Relaxed structures from a DFT study of a Ge dangling bond (backed by two Ge and one O) near the interface of HfO2 on Ge(001)

They can include metastable forms and reference structures, such as a clean host or a free molecule. Learned potentials proposed many of the starting structures, and made any amorphous part.

A reaction's end (Ge88H6Hf37O87), relaxed in r2SCAN:
218
Lattice="11.3521 0 0 0 11.3521 0 -0.0988 -0.4446 27.7928" pbc="T T T"
Ge 0.327 2.352 0.472
Ge 5.843 7.891 0.514
Ge 3.268 4.964 0.643
Ge 8.126 5.442 0.551
Ge 10.931 8.641 0.611
Ge 5.06 3.161 0.673
Ge 8.724 11.185 0.692
Ge 2.658 11.321 0.652
Ge 9.685 6.941 1.848
Ge 7 9.743 1.765
Ge 1.4 4.049 1.917
Ge 4.153 1.329 1.99
Ge 6.889 4.02 2.049
Ge 4.175 6.836 1.956
Ge 1.266 9.803 1.977
Ge 10.049 1.304 2.063
Ge 11.237 5.535 3.206
Ge 2.742 8.345 3.294
Ge 8.37 8.375 3.34
Ge 5.611 11.18 3.253
Ge 8.467 2.677 3.361
Ge 2.719 2.658 3.459
Ge 5.611 5.546 3.474
Ge -0.009 11.2 3.521
Ge 7.044 1.214 4.725
Ge 9.868 4.159 4.747
Ge 1.319 6.916 4.692
Ge 4.183 9.792 4.719
Ge 4.168 4.1 4.816
Ge 7.003 7.003 4.839
Ge 9.83 9.761 4.784
Ge 1.368 1.283 4.921
Ge 11.287 8.345 6.146
Ge 5.64 2.672 6.151
Ge 11.268 2.746 6.226
Ge 2.743 5.548 6.162
Ge 8.467 5.587 6.192
Ge 5.58 8.419 6.215
Ge 2.824 11.202 6.232
Ge 8.441 11.205 6.189
Ge 4.251 1.294 7.627
Ge 9.84 1.302 7.605
Ge 7.038 4.129 7.567
Ge 1.363 4.169 7.626
Ge 4.142 6.979 7.589
Ge 9.892 6.984 7.629
Ge 1.349 9.771 7.574
Ge 7.036 9.824 7.628
Ge 11.291 -0.135 8.973
Ge 2.821 2.751 9.005
Ge 8.464 2.762 9.018
Ge 5.596 5.558 8.965
Ge 11.309 5.583 9.048
Ge 2.742 8.382 9.025
Ge 8.494 8.44 9.038
Ge 5.66 -0.103 9.056
Ge 1.364 1.309 10.337
Ge 7.033 6.987 10.349
Ge 7.078 1.349 10.45
Ge 9.918 4.152 10.45
Ge 4.186 9.812 10.387
Ge 4.209 4.189 10.466
Ge 1.322 7.023 10.5
Ge 9.919 9.862 10.506
Ge 2.771 -0.08 11.743
Ge 0.009 2.686 11.822
Ge 8.489 5.646 11.776
Ge 5.608 8.381 11.761
Ge 8.559 0.023 11.895
Ge 5.662 2.762 11.858
Ge 2.719 5.576 11.882
Ge -0.027 8.464 11.999
Ge 7.026 9.915 13.076
Ge 4.129 1.359 13.165
Ge 7.245 4.097 13.203
Ge 4.168 6.995 13.231
Ge 1.303 4.157 13.305
Ge 1.453 9.966 13.343
Ge 10.019 1.367 13.423
Ge 9.864 6.993 13.356
Ge 5.854 5.678 14.333
Ge 5.498 -0.153 14.444
Ge 8.175 8.372 14.541
Ge 9.118 3.302 14.649
Ge 10.802 5.106 14.553
Ge 3.192 8.794 14.583
Ge 2.623 2.58 14.663
O 6.734 7.255 14.739
Ge 0.26 0.157 14.907
O 4.398 10.016 15.258
O 1.469 1.415 15.529
H 6.314 0.533 15.555
H 11.255 5.377 15.979
O 3.597 2.899 16.06
O 5.789 5.254 16.053
O 2.557 8.506 16.161
O 3.006 5.687 16.276
O 8.036 8.84 16.255
O 10.844 10.915 16.349
O 8.783 3.026 16.378
O 8.441 5.961 16.675
Hf 6.576 7.151 16.89
O 0 8.045 17.103
O 4.922 8.066 17.245
O 4.318 0.57 17.363
Hf 1.89 6.971 17.378
O 8.074 0.561 17.468
O 5.809 3.062 17.484
Hf 7.529 4.223 17.507
Hf 4.021 4.463 17.461
O 2.071 10.728 17.451
Hf 3.972 9.805 17.594
Hf 2.439 1.375 17.734
O 0.299 5.737 17.811
Hf 6.191 1.138 17.963
O 2.218 3.403 18.032
Hf 0.273 9.864 18.014
Hf 8.161 9.915 18.114
O 6.131 10.309 18.147
Hf 9.855 6.846 18.183
O 5.908 5.663 18.393
Hf 9.726 1.655 18.469
O 7.668 7.757 18.52
O 0.501 1.253 18.584
O 2.878 5.74 18.806
O 2.12 8.454 18.775
O 10.493 3.578 18.875
O 9.865 11.018 18.872
O 8.046 2.76 18.987
O 8.386 5.287 18.994
O 9.87 8.753 18.982
Hf 0.934 4.382 19.201
O 4.022 10.021 19.607
O 2.877 1.204 19.754
O 4.284 3.786 19.818
O 5.778 1.003 19.884
O 10.357 6.269 20.044
Hf 6.87 6.485 19.96
O 0.697 10.268 19.987
O 7.773 10.228 20.117
Hf 9.177 4.047 20.469
O 6.032 8.213 20.542
O 10.083 1.71 20.625
Hf 5.786 10.295 20.634
Hf 0.948 0.957 20.666
O 1.245 2.98 20.742
Hf 2.484 9.145 20.699
Hf 3.47 5.479 20.77
Hf 9.633 10.127 20.842
Hf 4.444 2.139 20.878
O 1.368 5.524 20.909
O 7.952 5.478 21.348
O 3.417 7.403 21.271
O 5.437 5.801 21.444
O 9.466 8.4 21.842
O 10.553 4.464 21.885
Hf 10.959 6.696 21.915
O 0.887 8.357 21.973
O 2.05 10.9 21.969
O 10.884 -0.176 22.143
O 8.179 3.059 22.064
O 4.216 9.581 22.051
O 5.495 0.328 22.301
O 8.372 0.063 22.395
O 3.25 1.768 22.45
Hf 5.192 7.773 22.403
O 5.397 3.153 22.523
Hf 1.06 4.013 22.519
O 3.114 4.418 22.459
Hf 9.584 1.665 22.705
Hf 6.841 4.515 22.738
O 6.776 9.2 22.811
O 0.323 2.114 23.149
Hf 3.681 -0.095 23.299
Hf 0.684 9.894 23.294
O 6.775 6.708 23.379
O 0.866 5.894 23.45
O 9.608 6.42 23.465
Hf 8.412 8.148 23.702
Hf 6.871 -0.26 23.826
Hf 3.849 3.246 23.941
O 2.499 9.798 24.238
O 4.577 7.469 24.325
O 10.417 9.042 24.271
O 9.575 3.322 24.455
O 1.825 3.744 24.56
O 9.518 0.815 24.651
O 7.356 4.605 24.674
O 5.022 10.447 24.682
O 0.436 -0.067 24.867
O 3.021 1.444 24.873
O 6.972 1.523 24.858
O 4.825 4.726 24.85
Hf 1.03 1.827 25.047
O 8.115 9.831 24.957
Hf 9.327 5.307 25.101
Hf 6.079 6.271 25.289
Hf 1.5 5.787 25.388
O 8.13 6.98 25.506
Hf 3.768 8.906 25.562
Hf 9.947 10.436 25.641
Hf 8.55 2.211 25.774
O 2.145 7.626 25.812
O 11.056 5.623 26.063
H 1.132 8.708 26.246
H 1.142 10.283 26.175
O 11.056 2.28 26.616
O 0.623 9.549 26.55
O 5.249 7.792 26.66
O 2.599 4.918 26.863
O 8.674 0.417 27.026
O 8.629 4.059 26.968
H 5.447 2.305 27.067
H -0.013 7.395 27.23
O 3.413 9.984 27.231
O 1.491 0.76 27.64
O 6.667 5.991 27.617
O 9.679 9.469 27.664

A reaction's end (Ge88H6Hf37O87), relaxed in r2SCAN:
218
Lattice="11.3521 0 0 0 11.3521 0 -0.0988 -0.4446 27.7928" pbc="T T T"
H 0.828 6.341 0.05
Ge 8.586 0.306 0.539
Ge 0.435 2.488 0.486
Ge 8.166 5.546 0.539
Ge 5.91 8.015 0.509
Ge 2.702 0.05 0.617
O 1.266 7.013 0.601
Ge 0.043 8.357 0.644
Ge 5.135 3.252 0.692
Ge 3.371 5.054 0.661
Ge 7.108 9.921 1.679
Ge 9.739 7.019 1.818
Ge 4.243 6.942 1.949
Ge 4.226 1.384 1.962
Ge 10.067 1.468 2.017
Ge 1.51 4.138 1.952
Ge 1.33 9.916 1.983
Ge 6.965 4.109 2.053
Ge 11.28 5.594 3.199
Ge 5.671 11.23 3.232
Ge 2.807 8.441 3.287
Ge 8.431 8.503 3.268
Ge 8.536 2.794 3.387
Ge 11.323 11.293 3.449
Ge 2.797 2.701 3.454
Ge 5.671 5.632 3.459
Ge 7.095 1.284 4.7
Ge 1.37 6.987 4.663
Ge 4.246 9.854 4.72
Ge 4.236 4.161 4.802
Ge 9.931 4.243 4.776
Ge 7.081 7.091 4.793
Ge 9.878 9.831 4.763
Ge 1.395 1.325 4.877
Ge 5.688 2.72 6.144
Ge 2.783 5.594 6.137
Ge 11.329 8.397 6.125
Ge 8.476 -0.095 6.171
Ge 11.315 2.784 6.216
Ge 8.509 5.661 6.189
Ge 5.639 8.465 6.198
Ge 2.849 11.246 6.208
Ge 4.282 1.332 7.606
Ge 9.883 1.335 7.596
Ge 1.412 4.201 7.61
Ge 7.084 4.174 7.557
Ge 4.192 7.011 7.567
Ge 9.935 7.036 7.626
Ge 1.389 9.807 7.565
Ge 7.082 9.862 7.616
Ge -0.032 -0.116 8.97
Ge 5.683 -0.085 9.035
Ge 2.851 2.769 9
Ge 8.497 2.787 9.008
Ge -0.01 5.601 9.029
Ge 5.625 5.577 8.959
Ge 2.776 8.398 9.01
Ge 8.524 8.471 9.038
Ge 1.398 1.315 10.339
Ge 7.062 7.001 10.344
Ge 7.104 1.356 10.431
Ge 9.956 4.164 10.44
Ge 4.22 9.821 10.378
Ge 4.237 4.197 10.462
Ge 1.354 7.025 10.487
Ge 9.947 9.875 10.507
Ge 2.796 -0.094 11.747
Ge 0.026 2.675 11.823
Ge 5.682 2.752 11.846
Ge 8.519 5.65 11.765
Ge 5.621 8.373 11.762
Ge 8.569 0.021 11.893
Ge 2.733 5.564 11.882
Ge -0.008 8.451 11.988
Ge 7.045 9.896 13.076
Ge 4.155 1.344 13.169
Ge 7.281 4.076 13.172
Ge 4.185 6.966 13.236
Ge 1.319 4.135 13.312
Ge 1.482 9.92 13.336
Ge 10.038 1.341 13.428
Ge 9.887 6.983 13.361
Ge 5.876 5.625 14.315
Ge 5.499 -0.198 14.443
Ge 8.179 8.342 14.545
Ge 9.128 3.278 14.646
Ge 10.815 5.086 14.557
Ge 3.18 8.724 14.625
Ge 2.623 2.534 14.671
O 6.75 7.204 14.722
Ge 0.263 0.072 14.893
O 4.392 9.968 15.252
O 1.481 1.33 15.525
H 6.312 0.472 15.57
O 5.807 5.189 16.035
H 11.265 5.352 15.979
O 3.545 2.831 16.111
O 2.568 8.448 16.225
O 2.97 5.617 16.338
O 7.989 8.787 16.26
O 10.882 10.771 16.323
O 8.746 2.989 16.365
O 8.44 5.906 16.692
Hf 6.559 7.094 16.869
O -0.016 7.906 17.033
O 4.921 8.016 17.233
O 4.298 0.506 17.317
Hf 1.819 6.891 17.418
O 8.061 0.49 17.485
O 5.782 2.997 17.496
Hf 7.491 4.157 17.498
Hf 3.977 4.394 17.521
O 2.058 10.635 17.539
Hf 3.99 9.771 17.571
Hf 2.405 1.301 17.678
Hf 6.175 1.063 17.927
O 0.239 5.645 17.932
Hf 0.229 9.706 18.026
O 2.182 3.322 18.079
Hf 8.156 9.81 18.142
Hf 9.807 6.717 18.213
O 6.096 10.244 18.176
O 5.837 5.591 18.38
Hf 9.709 1.557 18.502
O 7.599 7.69 18.533
O 0.48 1.202 18.556
O 9.85 10.896 18.815
O 2.799 5.673 18.873
O 1.882 8.331 18.881
O 9.847 8.617 18.877
O 8.032 2.709 19.012
O 10.451 3.472 18.984
O 8.32 5.241 18.995
Hf 0.899 4.262 19.271
O 3.957 9.887 19.59
O 2.863 1.114 19.719
O 5.748 0.943 19.837
O 4.23 3.754 19.811
Hf 6.778 6.42 19.943
O 0.552 10.199 20.068
O 7.761 10.167 20.123
O 10.229 6.127 20.194
Hf 9.067 4.014 20.494
O 5.945 8.14 20.51
Hf 0.974 0.853 20.622
O 10.092 1.363 20.605
Hf 5.767 10.217 20.591
Hf 2.422 9.086 20.736
Hf 4.417 2.077 20.823
O 1.256 2.861 20.809
Hf 3.408 5.423 20.828
Hf 9.616 10.361 20.921
O 1.258 5.428 20.995
O 3.346 7.348 21.32
O 7.84 5.425 21.364
O 5.363 5.772 21.484
O 10.471 3.925 21.941
Hf 10.999 6.725 21.942
O 9.543 8.546 21.894
O 2.027 10.844 21.976
O 8.079 3.009 22.088
O 0.914 8.311 22.124
O 4.172 9.534 22.052
O 5.461 0.3 22.213
O 8.392 0.143 22.314
O 10.897 -0.154 22.375
O 3.237 1.736 22.436
O 5.363 3.124 22.389
Hf 5.157 7.755 22.406
O 3.074 4.355 22.499
Hf 1.049 3.856 22.599
O 6.742 9.234 22.687
Hf 9.673 1.844 22.783
Hf 6.746 4.49 22.779
Hf 3.676 -0.115 23.255
O 0.357 2.051 23.412
O 9.587 6.403 23.382
O 6.777 6.724 23.384
Hf 0.655 9.881 23.423
O 0.736 5.712 23.506
Hf 8.391 8.166 23.616
Hf 6.908 -0.129 23.692
Hf 3.944 3.149 23.917
O 4.565 7.476 24.347
O 2.49 9.869 24.311
O 10.403 9.009 24.415
O 9.547 3.36 24.468
O 9.065 0.943 24.641
O 6.541 1.715 24.616
O 1.942 3.655 24.63
O 4.976 4.735 24.603
O 5.058 10.44 24.635
O 7.404 4.542 24.741
O 7.973 9.836 24.835
O 3.163 1.362 24.88
O 0.303 -0.121 25.076
Hf 9.411 5.323 25.098
Hf 1.187 1.696 25.249
Hf 6.123 6.311 25.303
Hf 1.561 5.608 25.375
O 8.157 6.969 25.456
Hf 3.901 9.038 25.528
Hf 9.74 10.575 25.492
Hf 8.06 2.493 25.623
O 2.173 7.584 25.686
O 11.153 5.613 26.134
H 1.468 8.038 26.17
O -0.056 2.517 26.64
O 5.308 7.87 26.636
O 2.819 4.91 26.802
O 8.658 4.218 26.927
H 11.093 8.262 26.96
H 5.483 2.444 27.055
O 8.022 1.118 27.166
O 3.367 9.944 27.225
O 9.64 10.21 27.419
O 1.582 0.862 27.576
O 6.687 6.077 27.607

A reaction's end (Ge88H6Hf37O87), relaxed in r2SCAN:
218
Lattice="11.3521 0 0 0 11.3521 0 -0.0988 -0.4446 27.7928" pbc="T T T"
Ge 0.421 2.455 0.472
Ge 8.145 5.498 0.53
Ge 5.866 7.955 0.506
Ge 2.739 0.041 0.596
Ge 5.104 3.25 0.702
Ge 3.306 5.043 0.67
Ge 8.758 11.325 0.655
Ge 10.954 8.825 0.799
Ge 7.062 9.809 1.734
Ge 9.67 7.009 1.856
Ge 4.199 1.393 1.984
Ge 10.096 1.416 2.038
Ge 1.456 4.124 1.955
Ge 4.201 6.924 1.967
Ge 1.335 9.997 2.046
Ge 6.929 4.107 2.076
Ge 11.261 5.612 3.204
Ge 5.658 11.234 3.236
Ge 2.764 8.432 3.298
Ge 8.505 2.752 3.365
Ge 8.374 8.44 3.358
Ge 2.762 2.709 3.475
Ge 5.629 5.622 3.489
Ge 0 -0.021 3.556
Ge 7.081 1.267 4.718
Ge 1.347 6.983 4.691
Ge 4.222 9.853 4.72
Ge 4.206 4.151 4.827
Ge 9.9 4.228 4.755
Ge 9.861 9.824 4.782
Ge 7.02 7.062 4.861
Ge 1.398 1.368 4.957
Ge 11.307 8.394 6.149
Ge 5.671 2.71 6.155
Ge 11.289 2.816 6.249
Ge 2.764 5.593 6.161
Ge 8.485 5.633 6.202
Ge 5.594 8.469 6.23
Ge 2.846 11.247 6.235
Ge 8.463 11.249 6.192
Ge 4.277 1.328 7.63
Ge 9.865 1.339 7.61
Ge 1.391 4.217 7.641
Ge 7.064 4.16 7.575
Ge 4.162 7.013 7.596
Ge 9.914 7.022 7.634
Ge 1.375 9.805 7.579
Ge 7.061 9.862 7.632
Ge 11.309 -0.112 8.977
Ge 2.837 2.771 9.01
Ge 8.481 2.783 9.027
Ge 5.61 5.577 8.969
Ge 2.753 8.401 9.033
Ge 8.507 8.466 9.042
Ge 5.674 -0.085 9.059
Ge -0.027 5.613 9.055
Ge 1.388 1.315 10.347
Ge 7.094 1.356 10.449
Ge 7.049 7.001 10.351
Ge 4.205 9.821 10.391
Ge 4.222 4.201 10.47
Ge 9.943 4.163 10.451
Ge 1.335 7.034 10.511
Ge 9.936 9.874 10.508
Ge 2.785 -0.091 11.757
Ge 0.02 2.679 11.828
Ge 5.668 2.755 11.85
Ge 8.51 5.654 11.769
Ge 5.61 8.374 11.767
Ge 8.566 0.022 11.898
Ge 2.721 5.568 11.89
Ge -0.02 8.462 12.003
Ge 7.037 9.9 13.071
Ge 4.144 1.35 13.172
Ge 7.27 4.079 13.165
Ge 4.177 6.969 13.241
Ge 1.311 4.139 13.319
Ge 10.039 1.339 13.428
Ge 9.879 6.985 13.366
Ge 1.474 9.928 13.35
Ge 5.871 5.629 14.308
Ge 5.501 -0.183 14.439
Ge 8.172 8.346 14.535
Ge 9.122 3.278 14.625
Ge 10.804 5.088 14.559
Ge 3.183 8.734 14.625
Ge 2.62 2.544 14.675
O 6.743 7.21 14.705
Ge 0.268 0.087 14.91
O 4.394 9.982 15.241
O 1.482 1.347 15.532
H 6.32 0.485 15.559
O 5.812 5.191 16.023
H 11.254 5.341 15.986
O 3.57 2.851 16.088
O 2.582 8.456 16.223
O 7.989 8.794 16.244
O 8.742 2.984 16.337
O 2.986 5.628 16.324
O 10.88 10.797 16.338
O 8.447 5.908 16.657
Hf 6.567 7.097 16.857
O 0.005 7.911 17.016
O 4.937 8.03 17.216
O 4.319 0.524 17.322
Hf 1.834 6.898 17.414
O 8.078 0.485 17.466
O 5.788 3.007 17.484
Hf 7.498 4.16 17.472
Hf 3.991 4.402 17.508
O 2.076 10.639 17.526
Hf 4.011 9.786 17.565
Hf 2.423 1.3 17.708
Hf 6.201 1.081 17.939
O 0.257 5.643 17.904
Hf 0.247 9.709 18.031
O 2.203 3.326 18.067
Hf 8.169 9.813 18.134
Hf 9.824 6.719 18.186
O 6.106 10.259 18.167
O 5.849 5.6 18.363
Hf 9.729 1.548 18.478
O 7.616 7.689 18.511
O 0.497 1.2 18.562
O 9.857 8.621 18.843
O 9.858 10.897 18.826
O 10.46 3.47 18.945
O 2.82 5.673 18.858
O 1.887 8.329 18.883
O 8.034 2.693 18.973
O 8.335 5.235 18.962
Hf 0.908 4.259 19.255
O 3.966 9.889 19.579
O 2.883 1.117 19.737
O 5.756 0.954 19.842
O 4.251 3.748 19.83
Hf 6.799 6.422 19.925
O 0.586 10.209 20.051
O 7.758 10.173 20.108
O 10.242 6.15 20.155
Hf 9.076 3.998 20.459
O 5.983 8.154 20.495
Hf 0.988 0.853 20.648
O 10.081 1.385 20.589
Hf 5.764 10.235 20.58
Hf 2.432 9.096 20.745
O 1.258 2.871 20.793
Hf 3.419 5.43 20.814
Hf 4.434 2.081 20.861
Hf 9.598 10.373 20.927
O 1.265 5.443 20.965
O 7.864 5.411 21.324
O 3.364 7.352 21.32
O 5.383 5.77 21.454
O 10.468 3.949 21.904
Hf 11.008 6.743 21.91
O 9.555 8.561 21.884
O 8.078 2.996 22.05
O 4.194 9.541 22.042
O 2.04 10.841 21.974
O 0.917 8.33 22.121
O 5.469 0.316 22.214
O 10.924 -0.134 22.332
O 8.388 0.121 22.32
Hf 5.193 7.753 22.378
O 3.235 1.748 22.454
O 5.364 3.131 22.46
O 3.07 4.382 22.491
Hf 1.038 3.891 22.582
Hf 9.675 1.812 22.73
O 6.779 9.221 22.696
Hf 6.78 4.488 22.752
Hf 3.68 -0.115 23.279
O 9.572 6.423 23.338
O 6.816 6.681 23.347
O 0.365 2.063 23.361
Hf 0.632 9.891 23.437
O 0.696 5.729 23.47
Hf 8.406 8.19 23.615
Hf 6.86 -0.185 23.726
Hf 3.894 3.201 23.94
O 4.732 7.566 24.327
O 2.453 9.936 24.329
O 9.55 3.346 24.418
O 10.366 9.054 24.418
O 9.205 0.917 24.587
O 1.907 3.7 24.62
O 5.038 10.437 24.61
O 6.679 1.632 24.743
O 7.397 4.512 24.717
O 4.909 4.759 24.709
O 3.135 1.412 24.901
O 7.992 9.845 24.882
Hf 9.368 5.342 25.012
O 0.254 -0.075 25.066
Hf 1.157 1.742 25.206
Hf 6.114 6.317 25.282
Hf 1.54 5.725 25.366
O 8.155 6.969 25.454
O 2.337 7.485 25.46
Hf 3.749 8.915 25.539
Hf 8.235 2.416 25.622
Hf 9.731 10.592 25.591
O 11.035 5.64 26.061
H 0.991 9.875 26.544
O 11.22 2.462 26.639
H 1.053 9.136 26.617
O 5.25 7.804 26.657
O 2.643 4.937 26.876
O 8.52 0.543 26.985
O 8.625 4.094 26.964
H 5.493 2.406 27.087
H -0.009 6.689 27.082
O 3.513 9.946 27.287
O 1.583 0.849 27.576
O 6.687 6.045 27.61
O 0.516 7.389 27.582
O 9.859 9.69 27.602

A reaction's end (Ge88H6Hf37O87), relaxed in r2SCAN:
218
Lattice="11.3521 0 0 0 11.3521 0 -0.0988 -0.4446 27.7928" pbc="T T T"
H 1.209 7.345 0.353
Ge 0.397 2.466 0.451
Ge 8.143 5.534 0.523
Ge 5.868 8.004 0.529
Ge 2.674 0.041 0.619
Ge 8.404 0.416 0.603
Ge 0.104 8.407 0.588
Ge 5.095 3.281 0.711
Ge 3.31 5.054 0.737
Ge 9.764 7.038 1.724
Ge 7.033 9.946 1.7
Ge 4.179 1.405 1.962
Ge 10.005 1.509 2.016
Ge 1.433 4.13 1.957
Ge 4.195 6.971 1.989
Ge 1.299 9.958 2.024
Ge 6.931 4.142 2.068
Ge 11.245 5.628 3.196
Ge 8.444 8.529 3.21
Ge 2.777 8.488 3.332
Ge 5.618 11.258 3.257
Ge 8.506 2.839 3.408
Ge 11.278 -0.003 3.456
Ge 2.756 2.726 3.46
Ge 5.641 5.663 3.48
Ge 7.065 1.314 4.705
Ge 1.343 7.009 4.676
Ge 4.205 4.182 4.807
Ge 9.895 4.293 4.79
Ge 7.083 7.137 4.769
Ge 4.215 9.901 4.759
Ge 9.851 9.857 4.752
Ge 1.362 1.362 4.891
Ge 5.665 2.753 6.15
Ge 2.763 5.621 6.145
Ge 11.304 8.432 6.126
Ge 2.817 -0.062 6.233
Ge 8.453 -0.068 6.166
Ge 11.294 2.835 6.223
Ge 8.484 5.713 6.199
Ge 5.639 8.504 6.195
Ge 4.266 1.373 7.62
Ge 9.861 1.37 7.586
Ge 1.393 4.243 7.626
Ge 7.062 4.213 7.556
Ge 4.186 7.044 7.556
Ge 9.917 7.081 7.637
Ge 1.365 9.839 7.572
Ge 7.07 9.901 7.628
Ge 11.3 -0.074 8.967
Ge 5.674 -0.043 9.048
Ge 2.839 2.813 9.01
Ge 8.482 2.823 9.001
Ge 5.612 5.618 8.961
Ge -0.025 5.65 9.042
Ge 2.771 8.431 9
Ge 8.514 8.515 9.053
Ge 1.384 1.351 10.333
Ge 7.052 7.039 10.348
Ge 7.104 1.4 10.443
Ge 9.938 4.198 10.435
Ge 4.21 9.85 10.373
Ge 4.232 4.24 10.47
Ge 1.354 7.073 10.493
Ge 9.942 9.923 10.517
Ge 2.782 -0.066 11.73
Ge 0.02 2.721 11.812
Ge 8.502 5.678 11.765
Ge 5.621 8.419 11.766
Ge 8.581 0.071 11.913
Ge 5.677 2.791 11.854
Ge 2.73 5.608 11.886
Ge -0.003 8.508 11.996
Ge 4.136 1.369 13.141
Ge 7.046 9.948 13.085
Ge 7.272 4.113 13.193
Ge 4.185 7.014 13.236
Ge 1.315 4.17 13.3
Ge 9.886 7.021 13.336
Ge 10.066 1.396 13.446
Ge 1.482 9.986 13.36
Ge 5.869 5.677 14.321
Ge 5.498 -0.135 14.442
Ge 10.82 5.137 14.539
Ge 8.193 8.381 14.53
Ge 2.662 2.601 14.644
Ge 9.144 3.325 14.65
Ge 3.196 8.782 14.615
O 6.764 7.251 14.732
Ge 0.323 0.178 14.95
O 4.417 10.014 15.265
H 6.295 0.565 15.56
O 1.57 1.412 15.594
O 3.796 3.091 15.839
O 5.82 5.259 16.046
H 11.277 5.423 15.956
O 2.592 8.495 16.212
O 3.014 5.706 16.273
O 8.067 8.814 16.256
O 8.802 3.018 16.373
O 10.919 10.897 16.387
O 8.468 5.936 16.69
Hf 6.61 7.127 16.878
O -0.006 7.974 17.076
O 4.946 8.019 17.258
O 4.304 0.585 17.359
Hf 4.059 4.447 17.393
Hf 1.875 6.928 17.398
O 8.101 0.539 17.485
O 5.847 3.032 17.478
Hf 7.553 4.189 17.511
O 2.096 10.626 17.543
Hf 4.051 9.786 17.564
Hf 2.406 1.256 17.838
Hf 6.201 1.107 17.945
O 2.279 3.306 17.927
O 0.306 5.675 17.872
Hf 0.271 9.767 18.049
O 6.139 10.285 18.043
Hf 8.174 9.878 18.109
Hf 9.864 6.781 18.201
O 5.925 5.613 18.386
Hf 9.726 1.606 18.514
O 7.672 7.724 18.528
O 0.492 1.206 18.649
O 2.875 5.651 18.803
O 10.528 3.523 18.901
O 1.966 8.339 18.868
O 9.855 10.969 18.912
O 8.071 2.732 19.015
O 8.41 5.247 19
O 9.883 8.698 18.968
Hf 1.01 4.267 19.165
O 4.029 9.899 19.594
O 2.865 1.093 19.821
O 4.262 3.702 19.819
O 5.777 0.921 19.86
Hf 6.872 6.439 19.947
O 0.656 10.22 20.043
O 10.33 6.204 20.095
O 7.746 10.154 20.1
Hf 9.215 4.017 20.486
O 5.996 8.14 20.533
Hf 0.898 0.877 20.74
O 10.096 1.664 20.691
Hf 2.454 9.078 20.72
Hf 5.779 10.215 20.665
O 1.268 2.893 20.757
Hf 3.471 5.394 20.779
Hf 4.452 2.059 20.866
O 1.372 5.413 20.907
Hf 9.602 10.096 20.875
O 7.948 5.429 21.347
O 3.393 7.326 21.282
O 5.435 5.741 21.433
O 9.435 8.338 21.818
O 10.577 4.371 21.94
Hf 10.976 6.617 21.933
O 0.884 8.297 22.033
O 2.023 10.847 22.022
O 8.189 3.013 22.076
O 4.173 9.509 22.069
O 10.859 -0.231 22.214
O 8.378 0.022 22.349
O 5.482 0.254 22.272
Hf 5.161 7.706 22.397
O 3.264 1.715 22.467
O 5.403 3.118 22.452
Hf 1.097 3.898 22.528
O 3.137 4.347 22.496
Hf 6.829 4.469 22.712
O 6.737 9.17 22.743
Hf 9.579 1.659 22.802
O 0.319 2.028 23.239
Hf 3.682 -0.144 23.284
O 9.6 6.329 23.447
O 6.741 6.62 23.393
Hf 0.658 9.837 23.351
O 0.901 5.794 23.468
Hf 8.379 8.042 23.647
Hf 6.936 -0.258 23.799
Hf 3.941 3.131 23.952
O 10.382 8.931 24.214
O 4.572 7.464 24.343
O 2.47 9.767 24.302
O 9.489 3.191 24.466
O 6.471 1.607 24.628
O 1.888 3.615 24.602
O 7.316 4.428 24.695
O 5.045 10.401 24.683
O 8.951 0.729 24.767
O 3.082 1.317 24.886
O 4.812 4.688 24.858
O 7.991 9.659 24.918
O 0.235 -0.148 24.967
Hf 9.341 5.201 25.104
Hf 1.102 1.672 25.15
Hf 6.045 6.243 25.324
Hf 1.502 5.539 25.372
O 8.107 6.849 25.471
Hf 3.874 9.007 25.544
Hf 7.969 2.39 25.636
Hf 9.801 10.328 25.576
O 2.196 7.501 25.872
O 11.072 5.56 26.053
H 0.456 8.257 26.157
O -0.065 2.489 26.595
O 5.23 7.803 26.659
O 11.139 8.684 26.723
H 2.297 7.356 26.826
O 8.577 4.17 26.912
O 2.647 5 26.936
H 5.37 2.525 27.048
O 7.761 1.265 27.326
O 3.361 9.908 27.26
O 9.438 10.333 27.499
O 1.516 0.808 27.57
O 6.647 6.065 27.636
